{"formula": "first intermediate in the aqueous cleavage of the Si-O bond of SiF3-OTi(OH)3 (a cluster model of a silicate of Ti) by HF with H3O⁺", "case": "3 further explicit waters, etchant at 1 mol/L, its parts already together, associative path; at this point: adduct", "xc": "B3LYP-D4/C-PCM", "interatomic distance r(Si-O) for the bond to the departing group [angstrom]": 1.661}
{"formula": "first transition state in the aqueous cleavage of the Si-O bond of Si(OH)3-OAl(OH)2(H2O) (a cluster model of a silicate of Al) by HF", "case": "3 further explicit waters, etchant at 1 mol/L, associative path; at this point: Si-F forms", "xc": "B3LYP-D4/C-PCM", "interatomic distance r(Si-O) for the bond to the departing group [angstrom]": 1.614, "imaginary frequency magnitude [cm-1]": 140, "silicon–fluorine separation along the forming bond [angstrom]": 2.056, "angle of the bond being formed to the leaving-group bond [degrees]": 88}